1. Mg6Sn3Bi in Cmc21: DFT-r2SCAN bulk resistivity times mean free path along the axis where the product is largest 89.1 ×10⁻¹⁶ Ω m²